Simulation summary

RPBE//rev-vdW-DF2 gives HCOOH* dissociation to COOH* + H* at the (100) surface of iridium (remark: not checked against measurements) a reaction energy with each species adsorbed separately of -0.80 eV. HISS gives the Sb_In defect in cubic InP in F-43m (net magnetization 1 μB (q = +1), 0 μB (q = 0)) (remark: such values missed their lab check) a Franck–Condon energy EFC in final charge state +1, from the ground-state geometry of initial charge state 0 of 0.21 eV, a mean number of phonons emitted (Huang–Rhys factor) on relaxing in charge state +1 from the charge 0 geometry of 9.1, a ħω_eff, charge state q = +1, along the +1/0 configuration coordinate of 21 meV, a Franck–Condon energy EFC in final charge state 0, from the ground-state geometry of initial charge state +1 of 0.21 eV, a mean number of phonons emitted (Huang–Rhys factor) on relaxing in charge state 0 from the charge +1 geometry of 9.2 and a ħω_eff, charge state q = 0, along the +1/0 configuration coordinate of 21 meV. PBEsol on HSE06 geometries predicts that the Zr_Al–Zr_Al complex in α-Al2O3 (charge -1, spin 1/2, about Ci symmetry, nucleus: Zr with 6 O at 2.07 to 2.23 Å, part of the defect and with the most spin, mean of 2 alike) (remark: not checked against measurements; the sign means little, as η is near 1) has a CQ(⁹¹Zr) of 30.7 MHz. HISS gives the Al_Si–Cr_i complex in diamond cubic Si (net magnetization 4 μB (q = +1), 5 μB (q = 0)) (remark: such values missed their lab check) an Eem^vert (e⁻ capture, initial q = +1) of 0.94 eV, a vertical defect-to-conduction-band transition energy, initial charge 0 of 1.09 eV, a vertical transition energy for radiative hole capture, initial charge state 0 of 0.33 eV and a vertical photoionization energy for hole emission from charge state +1 of 0.48 eV. r²SCAN+rVV10 predicts that the band of the Si-Cl stretch of Cl bonded to Si (mixed with the Ru-Si stretch of Si bonded to three Cl and Ru; one mode per cell) at the reacting site after the step SiCl4 → SiCl3* + Cl* on bare Ru(0001) surface (A_cell = 1.0 nm²) (remark: the product may have lower forms) has an average bond length for the stretching mode of 2.057 Å, a longitudinal Cartesian force constant between the bonded atoms of 14.0 eV/Å² and a band composition (share of the assigned motion) of 78 %. LAK gives interstitial H in a stack of monoclinic HfO2(001) sandwiched between TiN(111) electrodes (2.8 Å deep in the electrode from interface 1, areal density 6.3×10¹³ cm⁻²) (remark: one site in one model; not checked against measurements) an E_f(EF,electrode) relative to molecular H2 of 2.35 eV. r²SCAN ΔSCF on r²SCAN+rVV10 geometries predicts that a Br atom (bonded to 2 La of the surface; accepting an H bond from O) of reacted HBr (split into Br (on La) and H (on O)) on bare hexagonal La2O3(0001) surface (surface coverage 0.83 nm⁻²) (remark: not checked against measurements; other products may be lower) has an initial-state component of the Br 3d5/2 binding energy shift with respect to Br bound to H in gaseous HBr of -2.20 eV. DD-r²SCAN gives N on O's site in ZrSiO4 in I41/amd (net spin 1 μB at charge +4 and 2 μB at charge +3) (remark: it has rearranged away from the named sites; the same atoms are lower as another defect; one charge is never the lowest (negative U)) a trap level Et − Ev (4+/3+) of 3.50 eV and a trap depth Ec − Et (4+/3+) of 4.18 eV.